Calculated properties

At the DFT-PBEsol level, Ba2As in Pnma, No. 62 shows a density of states N(E) averaged over approximately EF ± 0.4 eV of 0.836 states/eV per atom. According to HSE12s, Hf7PdN8 in P1, No. 1 (middle dopant–dopant configuration) (remark: doubtful: it includes the strain energy of another functional's geometry) has a pair interaction energy (negative = attractive) of -0.546 eV. According to DFT-HSE06, a (11-20)-oriented surface of MgYNi2Si2 in P-3m1, No. 164 (6.0 Å thick layer) has a work function φ of 4.1 eV. According to DFT-HSE06, a neutral interstitial N atom (N_i) in MgLaPt in P31m, No. 157 (cell size N_atoms = 27) has a density of states N(E) averaged over approximately EF ± 0.4 eV of 0.542 states/eV per atom. According to DFT-r2SCAN, a (001)-oriented surface of Nb2Ru in I4/mmm, No. 139 (19.1 Å thick layer) has a surface energy σ of 3.3 J m-2. At the PET-OMat-S+D3(BJ) (machine-learned potential) level, Cd3ZnSTeSe2 in Amm2, No. 38 shows a mean atomic volume of 28 A^3/atom. According to DFT (LDA), a S substitutional on I (S_I) in a sheet of CdI2 (substitution level 1/24) has a total spin magnetic moment of the cell of 1 μB and a max. atomic spin moment ms of 0.628 μB. At the HSEsol level, a film with its surfaces parallel to the (11-20) planes of Pt7Ni2 (~7 Å slab cut parallel to {211} of the cubic parent structure, with Pd occupying the outermost Pt sites) shows a magnetization M of 0.6 μB per atom. At the r2SCAN+rVV10 level, NbMoSn2S8 in Pmm2, No. 25 shows a lattice constant a of 3.429 Å, a lattice constant b of 12.07 Å and a lattice parameter c of 6.157 Å. At the DFT-r2SCAN level, CdHg5S2Se4 in P1, No. 1 shows a mixing energy relative to Cd3SSe2 and Hg3SSe2 in the Cc structure of 0.255 meV atom⁻¹. At the DD-r2SCANH level, ZrTi2O6 in C2 shows a calculated largest energy gap near the Fermi level of 7.271 eV and a calculated energy of the lowest unoccupied state relative to the highest occupied state of 7.271 eV. At the r2SCAN+D3(BJ)-ATM level, a neutral Li vacancy in LiGaI4 in I-4 (48-atom cell, from the pure elements) (remark: doubtful: it includes the strain energy of another functional's geometry) shows an E_f of 3.8 eV. At the WC level, Ga3PAs2 in C222_1, No. 20 (remark: doubtful: it includes the strain energy of another functional's geometry) shows a ΔHf of -0.3 eV atom⁻¹. At the DFT-HSE06 level, a (010)-oriented surface of Li2ZnGeO4 in Pmn2_1, No. 31 (11.0 Å thick layer) shows a ⟨dNN⟩ of 1.819 Å, a geometric slab thickness excluding atomic radii of 8.936 Å and a smallest interatomic separation of 1.747 Å. At the DFT-PBEsol level, TiSi in C2/c, No. 15 shows a mean atomic volume of 15 A^3/atom. According to DFT-r2SCAN, CaRuCuSi2 in I-4m2, No. 119 has a ΔHf of -0.5 eV atom⁻¹. At the DFT-PBEsol level, Sc4Ge2O in I4/mmm, No. 139 shows a C33 of 152.0 GPa, a C44 of 40.31 GPa, a ν_VRH of 0.281, a polycrystalline P-wave velocity of 6.174 km s⁻¹, a transverse elastic wave velocity in the polycrystal of 3.405 km s⁻¹ and a Debye temperature derived from elastic moduli of 434.1 K. According to DFT-HSE06, a Hf substitutional on Mo (Hf_Mo) in wolframite-type NiMoO4 in P2/c, No. 13 (substitution level 1/4) (remark: not the ground state) has a total spin magnetic moment of the cell of 6 μB and a max. atomic spin moment ms of 1.649 μB. At the DFT-r2SCAN level, a (100)-oriented surface of BaY2O2 in I4/mmm, No. 139 (7.9 Å thick layer) shows a work function φ of 2.3 eV. At the LDA (VWN) level, a sheet of VPO5 in P4/nmm (2 layers) shows a calculated lowest direct band-gap energy E_dir of 1.836 eV. At the PET-OMAD-S (machine-learned potential) level, a neutral Al-on-In antisite defect (Al_In) in LaInAl in P-6m2, No. 187 (36-site supercell, all Δμ = 0 relative to the elemental phases) (remark: doubtful: the cell's symmetry or starting geometry may have kept it from a lower structure) shows an E_f of -0.1 eV. At the DFT-r2SCAN level, a neutral Ni-site vacancy (V_Ni) (site 3 of 3) in Ni3Zn in I4/mmm, No. 139 (cell size N_atoms = 32) shows a density of states N(E) averaged over approximately EF ± 0.4 eV of 0.841 states/eV per atom, a spin polarization P close to the Fermi level of -50.25 %, a total spin magnetic moment of the cell of 9.211 μB and a max. atomic spin moment ms of 0.607 μB. According to BEEF-vdW, a neutral Mg-site vacancy (V_Mg) (site 1 of 3) in MgCdS2 in P3m1, No. 156 (cell size N_atoms = 48) has a total spin magnetic moment of the cell of 1.983 μB and a max. atomic spin moment ms of 0.360 μB. According to DFT-PBEsol, a (10-10)-oriented surface of Ca3CuIn3Si2 in P-62m, No. 189 (12.5 Å thick layer) has a surface energy σ of 0.9 J m-2.